Calculated properties

compound  functional  best other order less best altermagnet [meV per magnetic atom]
tetragonal SrCrO3  r2SCAN+U  -26